First-principles data

Mn3Ga2Al in Cmmm was studied in PET-OMat-S (machine-learned potential) (remark: without LO-TO splitting), where its highest Γ-point phonon frequency equals 317 1/cm.